DFT results

Calculations on La2Co2B3C (space group P1, no. 1) with r2SCAN meta-GGA yield a mixing energy relative to LaCoC2 and LaCoB2 in the Cc structure of 2.131 meV per atom.
Calculations on LaCoBC (space group Cc) with r2SCAN meta-GGA yield a mixing energy relative to LaCoC2 and LaCoB2 in the Cc structure of -14.61 meV per atom.